At the r2SCAN level, Mg₂Pd₂Bi [P4/mbm] shows a plasma frequency of 5.91 eV, a rms Fermi velocity of 8.99 ×10⁵ m/s, a resistivity times mean free path of 13.6 ×10⁻¹⁶ Ω m², a lowest plasma frequency of 5.11 eV, a highest plasma frequency of 7.24 eV and a resistivity times mean free path along best axis of 10.1 ×10⁻¹⁶ Ω m².
According to r2SCAN, LaCoP [P6₃/mmc] has a plasma frequency of 3.00 eV, a rms Fermi velocity of 3.21 ×10⁵ m/s, a resistivity times mean free path of 19.7 ×10⁻¹⁶ Ω m², a lowest plasma frequency of 1.43 eV, a highest plasma frequency of 3.53 eV and a resistivity times mean free path along best axis of 14.3 ×10⁻¹⁶ Ω m².
At the r2SCAN level, Sr₃Pd₂Zn [Pnma] shows a plasma frequency of 1.96 eV, a rms Fermi velocity of 2.92 ×10⁵ m/s, a resistivity times mean free path of 40.7 ×10⁻¹⁶ Ω m², a lowest plasma frequency of 1.93 eV, a highest plasma frequency of 2.02 eV and a resistivity times mean free path along best axis of 40.2 ×10⁻¹⁶ Ω m².
At the r2SCAN level, Mg₂Co₃Cu [R-3m] shows a plasma frequency of 6.02 eV, a rms Fermi velocity of 5.32 ×10⁵ m/s, a resistivity times mean free path of 8.91 ×10⁻¹⁶ Ω m², a lowest plasma frequency of 5.59 eV, a highest plasma frequency of 6.23 eV and a resistivity times mean free path along best axis of 7.80 ×10⁻¹⁶ Ω m².
According to r2SCAN, Ba₆Tl₅ [Immm] has a plasma frequency of 1.57 eV, a rms Fermi velocity of 3.14 ×10⁵ m/s, a resistivity times mean free path of 71.0 ×10⁻¹⁶ Ω m², a lowest plasma frequency of 1.19 eV, a highest plasma frequency of 1.79 eV and a resistivity times mean free path along best axis of 54.7 ×10⁻¹⁶ Ω m².
At the r2SCAN level, MgPd₅Al₂ [Pbam] shows a plasma frequency of 3.76 eV, a rms Fermi velocity of 6.12 ×10⁵ m/s, a resistivity times mean free path of 22.9 ×10⁻¹⁶ Ω m², a lowest plasma frequency of 3.29 eV, a highest plasma frequency of 4.41 eV and a resistivity times mean free path along best axis of 18.3 ×10⁻¹⁶ Ω m².
According to r2SCAN, TiFe₃ [Cmcm] has a plasma frequency of 4.65 eV, a rms Fermi velocity of 4.10 ×10⁵ m/s, a resistivity times mean free path of 10.4 ×10⁻¹⁶ Ω m², a lowest plasma frequency of 4.38 eV, a highest plasma frequency of 4.97 eV and a resistivity times mean free path along best axis of 9.20 ×10⁻¹⁶ Ω m².
According to r2SCAN, Y₂RuGa₂ [C2/m] has a plasma frequency of 2.40 eV, a rms Fermi velocity of 2.69 ×10⁵ m/s, a resistivity times mean free path of 24.6 ×10⁻¹⁶ Ω m², a lowest plasma frequency of 2.21 eV, a highest plasma frequency of 2.64 eV and a resistivity times mean free path along best axis of 22.7 ×10⁻¹⁶ Ω m².
According to r2SCAN, Mg3NiPd2Ga3 [P-62m] has a plasma frequency of 5.53 eV, a rms Fermi velocity of 7.51 ×10⁵ m/s, a resistivity times mean free path of 12.9 ×10⁻¹⁶ Ω m², a lowest plasma frequency of 5.47 eV, a highest plasma frequency of 5.55 eV and a resistivity times mean free path along best axis of 12.1 ×10⁻¹⁶ Ω m².
At the r2SCAN level, Pd₆AlGe [P4/mmm] shows a plasma frequency of 3.99 eV, a rms Fermi velocity of 3.63 ×10⁵ m/s, a resistivity times mean free path of 12.8 ×10⁻¹⁶ Ω m², a lowest plasma frequency of 3.95 eV, a highest plasma frequency of 4.06 eV and a resistivity times mean free path along best axis of 12.0 ×10⁻¹⁶ Ω m².
According to r2SCAN, La₂Os₂Ge₂C [C2/m] has a plasma frequency of 2.48 eV, a rms Fermi velocity of 3.05 ×10⁵ m/s, a resistivity times mean free path of 27.1 ×10⁻¹⁶ Ω m², a lowest plasma frequency of 1.98 eV, a highest plasma frequency of 3.01 eV and a resistivity times mean free path along best axis of 19.5 ×10⁻¹⁶ Ω m².
At the r2SCAN level, Ni₄Rh₂Cu₃ [C2/m] shows a plasma frequency of 4.55 eV, a rms Fermi velocity of 3.12 ×10⁵ m/s, a resistivity times mean free path of 10.4 ×10⁻¹⁶ Ω m², a lowest plasma frequency of 4.23 eV, a highest plasma frequency of 4.86 eV and a resistivity times mean free path along best axis of 9.79 ×10⁻¹⁶ Ω m².
According to r2SCAN, Ni₂PdGe₄ [R-3m] has a plasma frequency of 6.36 eV, a rms Fermi velocity of 8.87 ×10⁵ m/s, a resistivity times mean free path of 10.9 ×10⁻¹⁶ Ω m², a lowest plasma frequency of 4.26 eV, a highest plasma frequency of 7.18 eV and a resistivity times mean free path along best axis of 8.57 ×10⁻¹⁶ Ω m².
At the r2SCAN level, dhcp La shows a plasma frequency of 3.86 eV, a rms Fermi velocity of 3.56 ×10⁵ m/s, a resistivity times mean free path of 13.0 ×10⁻¹⁶ Ω m², a lowest plasma frequency of 3.59 eV, a highest plasma frequency of 4.34 eV and a resistivity times mean free path along best axis of 11.7 ×10⁻¹⁶ Ω m².
According to r2SCAN, Mg₄IrPd₂ [R-3m] has a plasma frequency of 4.80 eV, a rms Fermi velocity of 6.99 ×10⁵ m/s, a resistivity times mean free path of 16.3 ×10⁻¹⁶ Ω m², a lowest plasma frequency of 4.65 eV, a highest plasma frequency of 5.07 eV and a resistivity times mean free path along best axis of 14.7 ×10⁻¹⁶ Ω m².
According to r2SCAN, Sr₂IrIn₆ [P-3m1] has a plasma frequency of 3.46 eV, a rms Fermi velocity of 5.28 ×10⁵ m/s, a resistivity times mean free path of 24.2 ×10⁻¹⁶ Ω m², a lowest plasma frequency of 3.44 eV, a highest plasma frequency of 3.47 eV and a resistivity times mean free path along best axis of 24.0 ×10⁻¹⁶ Ω m².
According to r2SCAN, Ca₂Au₂Ga [Immm] has a plasma frequency of 4.75 eV, a rms Fermi velocity of 6.61 ×10⁵ m/s, a resistivity times mean free path of 16.1 ×10⁻¹⁶ Ω m², a lowest plasma frequency of 3.14 eV, a highest plasma frequency of 5.70 eV and a resistivity times mean free path along best axis of 11.7 ×10⁻¹⁶ Ω m².
According to r2SCAN, La₃Zn₁₁ [Immm] has a plasma frequency of 2.95 eV, a rms Fermi velocity of 3.66 ×10⁵ m/s, a resistivity times mean free path of 24.6 ×10⁻¹⁶ Ω m², a lowest plasma frequency of 2.34 eV, a highest plasma frequency of 3.51 eV and a resistivity times mean free path along best axis of 18.0 ×10⁻¹⁶ Ω m².
According to r2SCAN, cubic Laves phase EuPt₂ has a plasma frequency of 4.10 eV, a rms Fermi velocity of 3.62 ×10⁵ m/s, a resistivity times mean free path of 11.9 ×10⁻¹⁶ Ω m² and a spin polarisation of current of -8 %.
According to r2SCAN, Y₂TiNi₄Ge₃ [P-4m2] has a plasma frequency of 2.98 eV, a rms Fermi velocity of 3.25 ×10⁵ m/s, a resistivity times mean free path of 19.6 ×10⁻¹⁶ Ω m², a lowest plasma frequency of 2.55 eV, a highest plasma frequency of 3.17 eV and a resistivity times mean free path along best axis of 17.2 ×10⁻¹⁶ Ω m².
According to r2SCAN, Ta₂CoRh [P4/mmm] has a plasma frequency of 5.12 eV, a rms Fermi velocity of 5.01 ×10⁵ m/s, a resistivity times mean free path of 10.3 ×10⁻¹⁶ Ω m², a lowest plasma frequency of 3.64 eV, a highest plasma frequency of 5.72 eV and a resistivity times mean free path along best axis of 8.42 ×10⁻¹⁶ Ω m².
At the r2SCAN level, LaY₂Pd₂Al₇ [R-3m] shows a plasma frequency of 4.02 eV, a rms Fermi velocity of 5.34 ×10⁵ m/s, a resistivity times mean free path of 17.1 ×10⁻¹⁶ Ω m², a lowest plasma frequency of 3.11 eV, a highest plasma frequency of 4.41 eV and a resistivity times mean free path along best axis of 14.4 ×10⁻¹⁶ Ω m².
According to r2SCAN, Y3Au2Ga4 [C2/m] has a plasma frequency of 3.13 eV, a rms Fermi velocity of 4.96 ×10⁵ m/s, a resistivity times mean free path of 26.7 ×10⁻¹⁶ Ω m², a lowest plasma frequency of 2.61 eV, a highest plasma frequency of 3.89 eV and a resistivity times mean free path along best axis of 17.1 ×10⁻¹⁶ Ω m².
At the r2SCAN+U level, Ni2GaO4 [Fd-3m] shows a plasma frequency of 1.89 eV, a rms Fermi velocity of 1.88 ×10⁵ m/s, a resistivity times mean free path of 27.8 ×10⁻¹⁶ Ω m² and a spin polarisation of current of 100 %.
At the r2SCAN level, ZrFeZn₂ [Cmcm] shows a plasma frequency of 3.08 eV, a rms Fermi velocity of 2.90 ×10⁵ m/s, a resistivity times mean free path of 16.5 ×10⁻¹⁶ Ω m², a lowest plasma frequency of 2.62 eV, a highest plasma frequency of 3.62 eV and a resistivity times mean free path along best axis of 12.6 ×10⁻¹⁶ Ω m².
At the r2SCAN+rVV10 level, RbAgHfTeSeS [P2₁/m] shows a plasma frequency of 0.42 eV, a rms Fermi velocity of 1.87 ×10⁵ m/s, a resistivity times mean free path of 572 ×10⁻¹⁶ Ω m², a lowest plasma frequency of 0.17 eV, a highest plasma frequency of 0.65 eV and a resistivity times mean free path along best axis of 263 ×10⁻¹⁶ Ω m².
At the r2SCAN level, YAu₂Zn [Fm-3m] shows a plasma frequency of 6.93 eV, a rms Fermi velocity of 8.80 ×10⁵ m/s and a resistivity times mean free path of 9.56 ×10⁻¹⁶ Ω m².
At the r2SCAN level, Ca₂NiGa₇ [P-4m2] shows a plasma frequency of 4.83 eV, a rms Fermi velocity of 7.23 ×10⁵ m/s, a resistivity times mean free path of 16.1 ×10⁻¹⁶ Ω m², a lowest plasma frequency of 3.25 eV, a highest plasma frequency of 5.46 eV and a resistivity times mean free path along best axis of 13.0 ×10⁻¹⁶ Ω m².
At the r2SCAN level, K₃NpV₂S₆ [C2/m] shows a plasma frequency of 0.32 eV, a rms Fermi velocity of 0.42 ×10⁵ m/s, a resistivity times mean free path of 214 ×10⁻¹⁶ Ω m², a lowest plasma frequency of 0.26 eV, a highest plasma frequency of 0.35 eV and a resistivity times mean free path along best axis of 168 ×10⁻¹⁶ Ω m².
According to r2SCAN, ordered PdSn₀.₂₅Ge₀.₇₅ [Pm] has a plasma frequency of 4.91 eV, a rms Fermi velocity of 7.73 ×10⁵ m/s, a resistivity times mean free path of 16.5 ×10⁻¹⁶ Ω m², a lowest plasma frequency of 4.35 eV, a highest plasma frequency of 5.23 eV and a resistivity times mean free path along best axis of 13.7 ×10⁻¹⁶ Ω m².
At the r2SCAN level, Rb₂NaMgF₆ [Fm-3m] shows a plasma frequency of 1.02 eV, a rms Fermi velocity of 0.75 ×10⁵ m/s, a resistivity times mean free path of 37.4 ×10⁻¹⁶ Ω m² and a spin polarisation of current of -100 %.
At the r2SCAN level, Hf₂TlC [P6₃/mmc] shows a plasma frequency of 4.19 eV, a rms Fermi velocity of 7.31 ×10⁵ m/s, a resistivity times mean free path of 21.1 ×10⁻¹⁶ Ω m², a lowest plasma frequency of 1.85 eV, a highest plasma frequency of 4.96 eV and a resistivity times mean free path along best axis of 15.4 ×10⁻¹⁶ Ω m².